First-principles data

Formula  Symmetry  Functional  Result
lithium calcium platinum antimonide LiCaPtSb  F-43m  r²SCAN+rVV10  density 8.03 g/cm³; energy above competing phases 139 meV/atom; cohesive energy 4.03 eV/atom; states at Fermi level 0.02 per eV per atom
Bi2NiMnO6  P21/c  r²SCAN+U  density 8.99 g/cm³
tungsten sulfide WS4  Ibam  r²SCAN+rVV10  density 5.03 g/cm³; energy above competing phases 346 meV/atom; cohesive energy 4.34 eV/atom; states at Fermi level 0.42 per eV per atom
Zn4SeS3  Amm2  r2SCAN  density 4.24 g/cm³; energy above competing phases 59 meV/atom; cohesive energy 3.05 eV/atom